First-principles data

compound  symmetry  method  volume [Å3/atom]
Ir3P2  No. 129  DFT-r2SCAN  16